Formula; Symmetry; System; Method; Remark; Result
Co₃Ni₃In₂; Amm2, No. 38; neutral In on the Ni site (In_Ni) (site 1 of 2), 32 atoms per supercell; DFT-PBEsol; -; "density of states within about 0.4 eV of the Fermi level 1.218 states/eV per atom; spin polarisation near the Fermi level -56.03 %; largest spin moment on one atom 1.396 μB"
Na3GaI4; I4/mmm; -; DFT-HSE06; -; energy of formation -1.2 eV per atom
Y₄As₃Te; P6₃/mmc, No. 194; Se-for-Te substitution (Se_Te), 1-in-6 replacement; r2SCAN+SOC; doubtful: it includes the strain energy of another functional's geometry; substitution energy -0.7 eV
Al₇P₅As₂; R3m, No. 160; neutral As monovacancy (V_As) (site 2 of 2), 56 atoms per supercell; DFT-r2SCAN; -; "mean outward shift of the defect site's first shell of neighbours -0.211 Å; largest shift of a host atom 0.314 Å"
scheelite-type LaAsO₄; -; P-for-As substitution (P_As), 1-in-10 replacement; DFT-HSE06; -; "calculated widest gap near the Fermi level 6.286 eV; calculated gap between filled and empty levels 6.286 eV"
Ti₄GeC₂Bi; P6̄m2, No. 187; -; vdW-DF2; -; density of states within about 0.2 eV of the Fermi level 0.631 states/eV per atom
BaLa4FeCu4O13; P4/m; neutral La vacancy, 46-atom cell; DFT-r2SCAN; -; "density of states within about 0.4 eV of the Fermi level 0.165 states/eV per atom; spin polarisation near the Fermi level 10.49 %; net spin moment of the cell 9.35 μB; largest spin moment on one atom 3.466 μB"
Co₂Ni₄Al₉; R3, No. 146; -; DFT-r2SCAN; -; "density of states within about 0.4 eV of the Fermi level 0.432 states/eV per atom; energy of mixing from Co2Al3 and Ni2Al3 in the P-3m1 structure -5.833 meV/atom"